Simulation summary

We ran HSE06-D3(BJ)//r2SCAN+rVV10 with a CCSD(T) cluster correction on the reaction O-SiH(NMe2)2* + OH → O-SiH(NMe2)(OH)* + NMe2 (ligand's substitution by a radical; following O-H* + SiH(NMe2)3 → O-SiH(NMe2)2* + HNMe2; the grafted Si is bonded to one O of the surface) on α-cristobalite SiO2(101) with 4.9 single silanols per nm² (1.63 nm² cell) (remark: not checked against measurements; a higher saddle may lie on the way; an electron probably moves, or a bond changes, on adsorption; the surface has already gained unpaired spins) and found that its activation barrier (from the adsorbed state) is 0.25 eV.